First-principles data

Within harmonic transition-state theory on optB88-vdW//rev-vdW-DF2, transfer of the cyclic CH2CHCHCHCHCH ligand from adsorbed Ru(cyclo[CH2CHCHCHCHCH])(CO)3 to the Ru(10-11) surface, giving Ru(CO)3* and cyclo[CH2CHCHCHCHCH]* (remark: the same calculation in rev-vdW-DF2 missed its lab check on barriers; an adsorbate's ring lies on the surface, and has nearly left its metal; the barrier may be too low, as DFT didn't follow the whole path; the barrier may be far too high, as the path may not begin at the reactant's lowest pose) is found to have a log10(k1/s⁻¹), forward step, T = 200 °C of 8.8, a log10(k1/s⁻¹), forward step, T = 300 °C of 9.6 and a log10(k1/s⁻¹), forward step, T = 400 °C of 10.2.
Within ωB97X-D3(BJ), gaseous CoHCpBr(CO) (remark: a species has a lower, rearranged form) is found to have a net dipole moment of 5.36 D.
an N vacancy with added H near the interface of SiO2 on the polar faces of GaN (d = 1.3 Å into GaN, interface 1: Ga-polar GaN(0001)/SiO2) was studied in r2SCAN (remark: one site in one model; one charge is only metastable; the passivant doesn't stay bonded at the defect; includes a wider rearrangement of the stack; its depth differs with its charge; the same calculation in HSE06 missed its lab check), where its energy of the 0/-1 transition level relative to the valence-band edge of GaN equals 3.81 eV and its energy of the 0/-2 transition level relative to the valence-band edge of GaN equals 3.24 eV.
Within RPBE//r2SCAN+rVV10, the removal of one surface atom as GeBr(g) on (100) surface of Si0.5Ge0.5, reconstructed p(2×2) with buckled dimers and initially bare, after adsorbing 9.8 Br per square nanometre (1.23 nm² surface cell) (remark: not checked against measurements; a rebuilt layer, which a real surface needn't reach; an upper bound; one random arrangement of the alloy) is found to have an energy of removal at the most favourable site found, using surface ligands where any are needed of 3.00 eV.